First-principles data

We ran DFT (PBE) on a (1 1 0)-oriented surface of B2 MnV (film 8.0 angstroms in thickness) (remark: doubtful) and found that its mean density of states in a window of roughly ±0.2 eV centred on EF is 1.041 states/eV per atom. When arsenic incorporated on the sulfur sublattice (site 4 of 4) in ordered SnSSe0.5Te0.5 (space group No. 1) (1 in every 8 substituted) is calculated with optB88-vdW, the mean density of states in a window of roughly ±0.4 eV centred on EF is 0.268 states/eV per atom.